{"compound": "reaction Ir(EtCp)(cod)* + H* → Ir(cod)* + EtCpH* on Ir(211)", "system": "EtCpH: 1-ethylcyclopentadiene, cod: 1,5-cyclooctadiene", "method": "harmonic transition-state theory on r²SCAN+rVV10//rev-vdW-DF2", "remark": "the same calculation in rev-vdW-DF2 missed its lab check on barriers; an adsorbate's ring lies on the surface, and has nearly left its metal; the saddle is only one stage's, and another may be higher; the barrier may be far too high, as the path may not begin at the reactant's lowest pose; DFT didn't follow the whole path", "log10 of the forward rate constant in site⁻¹ s⁻¹ at 200 °C and unit coverages": -3.2, "log10 of the forward rate constant in site⁻¹ s⁻¹ at 300 °C and unit coverages": -0.3, "log10 of the forward rate constant in site⁻¹ s⁻¹ at 400 °C and unit coverages": 1.8}
{"compound": "N2O* dissociation to NO* and N* on Rh(111) with 1.9 preadsorbed methylcyclopentadienyl groups per nm²", "system": "cell cross-section 1.57 nm^2", "method": "harmonic transition-state theory on RPBE//rev-vdW-DF2", "remark": "the reactant is unbound in this method, so this means little", "log10 of the forward rate coefficient in s⁻¹ at 200 °C": 6.8, "log10 of the forward rate coefficient in s⁻¹ at 300 °C": 7.8, "log10 of the forward rate coefficient in s⁻¹ at 400 °C": 8.5}
{"compound": "reaction Mo(CH2CHCH2)Cp(CO)2* → Mo(CH2CHCH2)Cp(CO)* + CO* on Mo(321) precovered with 1.8 CH2CHCH2 per nm²", "system": "cell cross-section 1.67 nm^2", "method": "harmonic transition-state theory on r²SCAN+rVV10//rev-vdW-DF2", "remark": "the same calculation in rev-vdW-DF2 missed its lab check on clean surfaces' barriers; the layer rearranges into a higher form than its reference, and a lower one may exist; an adsorbate's ring lies on the surface, and has nearly left its metal; the search may have missed a lower arrangement of the layer; may be too fast, as any rise to the separated fragments isn't counted", "log10 of the forward rate coefficient in s⁻¹ at 200 °C": 8.7, "log10 of the forward rate coefficient in s⁻¹ at 300 °C": 9.5, "log10 of the forward rate coefficient in s⁻¹ at 400 °C": 10.1}
{"compound": "reaction Ru(C2H5)Cp(CO)2* + O* → Ru(C2H4)Cp(CO)2* + OH* on Ru(10-11)", "method": "harmonic transition-state theory on r²SCAN+rVV10//rev-vdW-DF2", "remark": "the same calculation in rev-vdW-DF2 missed its lab check on barriers; the barrier may be far too high, as the path may not begin at the reactant's lowest pose; only an estimate, as no saddle converged; further bonds break past the saddle", "log10 of the forward rate constant in site⁻¹ s⁻¹ at 200 °C and unit coverages": 0.7, "log10 of the forward rate constant in site⁻¹ s⁻¹ at 300 °C and unit coverages": 2.8, "log10 of the forward rate constant in site⁻¹ s⁻¹ at 400 °C and unit coverages": 4.3}